compound	space group	case	method	remark	interstitial He–vacancy binding energy without zero-point correction (positive = attractive) [eV]
ruthenium(IV) oxide (RuO2)	P4_2/mnm	He at a vacancy trap on the O sublattice, He next to 3 Ru and 1 O	r²SCAN+rVV10 on rescaled r²SCAN geometries	not checked against measurements; run without spin, though r2SCAN would give the crystal moments	1.41